Simulation summary

Task: estimate the DFT (PBEsol) result for Co3NiCu4 (space group C2) (-0.5% biaxial strain parallel to (100)).
Answer: electronic DOS in a window of about ±0.2 eV centered on the Fermi energy 1.038 states/eV per atom, DOS spin polarization near EF -68.10 %, maximum atom-resolved spin moment 1.565 μB, E_strain 0.741 meV per atom and ⟨σ∥⟩ (tension positive) -2.087 GPa

Q: What does r²SCAN+rVV10 give for W4Se3Te5 (space group P3m1)?
A: The calculated direct band gap is 0.934 eV.

Task: estimate the DFT (PBEsol) result for GaGe2SbTe5 (space group P3m1).
Answer: calculated E_gap 0.00 eV

Task: estimate the HSE06@PBE result for bütschliite K2CaC2O6 (under uniaxial strain of +3% in the [1-100] direction).
Answer: calculated E_gap 6.43 eV

Q: What does DFT (PBEsol) give for Ga4P3N (space group P-43m)?
A: The V/N is 17.6 Å3/atom.

Q: What does DFT (r2SCAN) give for MnSnS3 (space group R3) (remark: doubtful: it includes the strain energy of another functional's geometry)?
A: The formation energy is -0.62 eV/atom.

Task: estimate the SevenNet-0 (machine-learned potential) result for ordered ZnGe0.5Si0.5N2 (space group Pc) (remark: without LO-TO splitting).
Answer: highest Γ-point phonon frequency 822 1/cm

Q: What does rev-vdW-DF2 give for α-PbO (+0.75% biaxial strain parallel to (001))?
A: The wavenumber of the lowest-lying optical phonon at the Brillouin zone centre (negative if imaginary) is 81.60 1/cm.

Task: estimate the PET-OMat-S (machine-learned potential) result for Cd4Mn2S3Se3 (space group P3m1).
Answer: bulk elastic modulus 49 GPa

Q: What does PET-OMat-S (machine-learned potential) give for Mn2CoGaN (space group P4/mmm)?
A: The C44 is 70.66 GPa.

Q: What does SevenNet-l3i5 (machine-learned potential) give for CdMnS2 (space group P-3m1) (remark: not the ground state; without LO-TO splitting)?
A: The highest Γ-point phonon frequency is 242 1/cm.

Task: estimate the DFT (PBE) result for Cd3B2Sn3C2 (space group P-6m2) (+1.6% biaxial strain parallel to (0001)).
Answer: E_strain 4.703 meV per atom and ⟨σ∥⟩ (tension positive) 2.542 GPa

Task: estimate the DFT (PBEsol) result for CdP2 (space group I4122) (under +4.5% shear between [110] and [001]).
Answer: E_strain 5.768 meV per atom and shear component of the stress tensor 1.880 GPa

Task: estimate the DFT (PBE) result for Nb3TiO8 (space group Cmmm) (under uniaxial strain of -3% in the [010] direction).
Answer: lattice parameter a 6.794 Å, lattice constant b 6.701 Å, c-axis length 6.058 Å, ρ_calc 5.473 g/cm³, ⟨dNN⟩ 1.997 Å and d_max from Ti to its first coordination shell 2.047 Å

Task: estimate the DFT (PBEsol) result for Ag2PdSn (space group Pmmn).
Answer: electronic DOS in a window of about ±0.2 eV centered on the Fermi energy 0.357 states/eV per atom

Task: estimate the PET-OMat-S (machine-learned potential) result for KBiHf2O6 (space group Amm2) (-1.5% biaxial strain parallel to (100)).
Answer: V/N 14.1 Å3/atom